With r2SCAN, we obtain for NiO (P42/mmc) a lowest q = 0 optical phonon frequency ν_opt (minus sign if imaginary) of 219.8 cm⁻¹.
Calculations on trigonal Al2NP (P3m1) (+1.6% biaxial strain in the (11-20) plane) with r2SCAN yield a lowest q = 0 optical phonon frequency ν_opt (minus sign if imaginary) of 161.6 cm⁻¹.
With HSE06, we obtain for orthorhombic Cu4K4SeS3 (Imm2) (+2.4% biaxial strain in the (010) plane) a lowest q = 0 optical phonon frequency ν_opt (minus sign if imaginary) of 56.75 cm⁻¹.
Calculations on trigonal Al2Mg2Te4Se (P-3m1) with r2SCAN+D3(BJ) yield a lowest q = 0 optical phonon frequency ν_opt (minus sign if imaginary) of 28.61 cm⁻¹.
Calculations on hexagonal Ti2Hf (P6/mmm) (on the lattice of HfZr2) with vdW-DF3-opt2 yield a lowest q = 0 optical phonon frequency ν_opt (minus sign if imaginary) of 69.41 cm⁻¹.
With LDA, we obtain for NaGaPbO4 (I-4) (remark: doubtful: it relaxed to a cell whose proportions differ from the given one's by over 8%) a lowest q = 0 optical phonon frequency ν_opt (minus sign if imaginary) of 143.7 cm⁻¹.
With r2SCAN, we obtain for tetragonal ZnAg2Pt2 (I4/mmm) a lowest q = 0 optical phonon frequency ν_opt (minus sign if imaginary) of 63.66 cm⁻¹.
Calculations on rhombohedral Cu2MgSr (R-3m) with HSE06 yield a lowest q = 0 optical phonon frequency ν_opt (minus sign if imaginary) of 79.17 cm⁻¹.